Simulation summary

Ca2Ir2GaSi (space group P4mm) by r2SCAN -> atomic volume 20.4 A^3/atom